Computed values

- zirconium zinc germanide Zr$_{2}$Zn$_{3}$Ge in Pmm2: HSE06 theoretical bandgap energy 0.00 eV
- Ag2Ga2S3Te in C2, +1.5% biaxial strain in the (010) plane: HSE06 theoretical bandgap energy 1.88 eV